r2SCAN predicts that Sc6RuP2 in P-62m, hexagonal has a ħω_p (intraband, unscreened) of 1.91 eV, a lowest bare plasma energy over all polarisations of 1.65 eV, a lowest plasmon frequency of 15.85 eV, a LSPR quality factor −ε′/ε″ (λ = 633 nm) of 0.02, a total solar absorptance of an opaque surface of 50 % and a T_lum (film thickness 10 nm) of 40 %. r2SCAN predicts that Hg3AsS4Br in P6_3mc, hexagonal has a stiffness coefficient c11 of 72.1 GPa, a stiffness coefficient c12 of 29.4 GPa, a stiffness coefficient c13 of 15.1 GPa, a stiffness coefficient c33 of 21.8 GPa and a stiffness coefficient c44 of 9.5 GPa.